Simulation summary

compound & symmetry & theory & remark & ΔE$_f$ [eV atom⁻¹] \\
\hline
boron monoarsenide & P6$_3$/mmc & rev-vdW-DF2 & doubtful & 0.4 \\